amorphous mixed oxide of indium, gallium and zinc in the atomic proportions 3:1:1, Zn atom (bonded to 4 O at 2.00 to 2.07 Å), melt-quench model no. 5, without defects; LAK on r²SCAN geometries (remark: such values missed their lab check; a learned potential made the glass); electric quadrupole interaction constant C_Q(⁶⁷Zn): 9.4 MHz
amorphous mixed oxide of indium, gallium and zinc in the atomic proportions 3:1:2, Zn atom (neighbours O at 1.95, 1.96 and 2.03 Å; H at 1.63 Å; nearest metal Ga at 2.90 Å; 1.63 Å from the defect) at an O vacancy holding one H (charge -1; as H on metal; the missing O was bonded to 1 In and 2 Zn; nearest metals Zn at 1.8 Å, Zn at 2.0 Å, In at 2.1 Å, In at 3.3 Å and Ga at 3.4 Å); r²SCAN (remark: such values missed their lab check; a learned potential made the glass; it may ionize in a larger cell; metals trap two of the electrons, and in HSE06 such forms are almost never as stable as charge +1); electric quadrupole interaction constant C_Q(⁶⁷Zn): 9.1 MHz; EFG tensor asymmetry: 0.59
Rh(CH3COCHCOCH3)3 on the Al/Rh-terminated (110) facet of RhAl, acac: acetylacetonate; RPBE//rev-vdW-DF2 (remark: the same calculation in rev-vdW-DF2 missed its lab check); chemisorption or physisorption energy (negative if bound): 1.96 eV
amorphous form of Ga2O3, O atom (bonded to 3 Ga; 2.43 Å from the defect) at interstitial H (charge +1; as a hydroxyl; nearest metals Ga at 2.4 Å, Ga at 2.5 Å, Ga at 2.5 Å, Ga at 2.6 Å and Ga at 3.0 Å); r²SCAN (remark: not checked against measurements; a learned potential made the glass; without the cell's charged background, about 0.2 eV higher per unit of positive charge; with the core hole its sign may differ); ΔEB(O 1s, initial state) with respect to the pristine-film O average: -0.32 eV; initial-state O 1s core-level binding energy shift relative to the same atom in the defect-free structure: 0.11 eV
RuSi (ruthenium monosilicide) (space group Pm-3m, No. 221), freestanding (110) thin film (t = 2.27 nm), 11-atomic-layer-thick film; r²SCAN; optimized spacing between layers 1 and 2, counted from the top surface: 2.050 Å; optimized spacing between layers 2 and 3, counted from the top surface: 2.065 Å; optimized spacing between layers 3 and 4, counted from the top surface: 2.058 Å
diamond (carbon), (Mg_{C}–v_{C}) defect complex, total magnetic moment 3 μB for q = -1 and 2 μB for q = -2; r²SCAN (remark: the spin is unsure; such energies were too low in their lab check); vertical emission energy for radiative electron capture at charge state -1: 1.75 eV; vertical photoionisation energy for electron release from charge state -2: 1.93 eV; vertical emission energy for radiative hole capture at charge state -2: 2.43 eV; vertical photoionisation energy for hole release from charge state -1: 2.61 eV
amorphous mixed oxide of indium, gallium and zinc in the atomic proportions 1:2:1, O atom (bonded to 2 Ga and 1 Zn at 1.84 to 1.97 Å), melt-quench model no. 6, without defects; r²SCAN with semicore states (remark: such values missed their lab check; a learned potential made the glass); ¹⁷O C_Q: 5.09 MHz
ordered In0.5Al0.5P (space group P-4m2, No. 115), point defect Rh_{Al}; r²SCAN with HSE06 band edges (remark: a lower state may be missing; such peaks were too low in GaN); vertical emission energy for radiative hole capture by the -1 state: 1.04 eV
a free-standing (0001) film of 6 cation layers cut from wurtzite (P63mc) ZnO, 2×2 cell, with 1 × (NH2⁻ added on the positive face and H⁺ added on the negative face) per 36 Å² cell; PBEsol on r²SCAN+rVV10 geometries (remark: not checked against measurements; unsure, as the film's gap is nearly or fully closed in r2SCAN+rVV10; includes the effect of the field from its faces' net charge; the bare film is only metastable); reaction energy relative to the bare film per pair of charges added to the surfaces, with uptake of NH3 (negative if favorable): -3.106 eV
zinc-blende GaP (space group F-43m), Ag on Ga's site, net spin 1 μB at charge -1 and 0 μB at charge -2; DD-r²SCAN (remark: such values missed their lab check); vertical emission energy for radiative electron capture at charge state -1: 1.33 eV; vertical photoionisation energy for electron release from charge state -2: 1.58 eV; vertical emission energy for radiative hole capture at charge state -2: 0.77 eV; vertical photoionisation energy for hole release from charge state -1: 1.03 eV
initially bare rutile GeO2(110), after adsorbing 1.9 HCl per nm², 1.07 nm² cell; r²SCAN+rVV10 (remark: sensitive to the slab's thickness); ⟨q_Bader⟩ before modification, surface O sites taking up 1 added H: -1.23 e; mean net atomic charge (Bader) after modification, surface O with 1 added H neighbours: -1.25 e; dbb(O–Ge), mean over intact back bonds, before modification, surface O bonded to 1 added H: 1.787 Å; average length of the unbroken O–Ge back bonds after surface modification, for surface O atoms with 1 added H attached: 1.922 Å
gas-phase reaction e + SbCl2(NiPr2) → SbCl2 + NiPr2⁺ + 2e with rearrangement of the cation; B2GP-PLYP-D3(BJ)//ωB97X-D3(BJ) (remark: not checked against measurements); 0 K thermochemical threshold energy: 7.06 eV